{"compound": "Mg3Zn5S8", "space_group": "Pm", "system": "biaxially strained by +2% in the (100) plane, cell otherwise fixed", "method": "r2SCAN meta-GGA", "average nearest-neighbor distance [Å]": 2.382, "shortest bond length from Zn to its first coordination sphere [Å]": 2.350, "longest Zn bond length in the first coordination shell [Å]": 2.403}
{"compound": "WMoS4", "system": "sheet, isotropic in-plane strain of +1%", "method": "GGA-PBE", "average nearest-neighbor distance [Å]": 2.421, "vertical height h between the lowest and highest atoms [Å]": 3.114, "shortest bond length from S to its first coordination sphere [Å]": 2.418, "longest S bond length in the first coordination shell [Å]": 2.428}
{"compound": "HfSiC2", "space_group": "R3m", "system": "at the lattice parameters of TiSiC2", "method": "GGA-PBE", "average nearest-neighbor distance [Å]": 1.903, "average Hf-site bond length (4 nearest neighbors) [Å]": 2.068}
{"compound": "L12-ordered CuPt3", "system": "under +2.4% shear between [110] and [001]", "method": "GGA-PBE", "average nearest-neighbor distance [Å]": 2.730, "shortest bond length from Pt to its first coordination sphere [Å]": 2.730, "longest Pt bond length in the first coordination shell [Å]": 2.777}